Calculated properties

BiOI (C2/m) was studied in r²SCAN+D3(BJ), where its ΔEf equals -1.1 eV atom⁻¹. Within PET-MAD-S 1.6 (machine-learned potential), Mg2Si (Fm-3m) (-1% biaxial strain in the (001) plane) is found to have a strain energy per atom of 1.941 meV/atom and a direction-averaged in-plane stress σip (positive for tension) of -1.496 GPa.